{"formula": "Al4Co3Ni", "sg": "Cmmm, #65", "xc": "PBEsol+DMFT", "largest lasting moment of a d shell in the paramagnet [μB]": 0.227, "largest instantaneous moment of a d shell [μB]": 1.327, "mass enhancement of the quasiparticles": 1.407}
{"formula": "CoSeBr", "sg": "Pmmn", "case": "neutral Co vacancy, 24-atom cell", "xc": "PBEsol+DMFT", "largest lasting moment of a d shell in the paramagnet [μB]": 0.313, "largest instantaneous moment of a d shell [μB]": 1.415}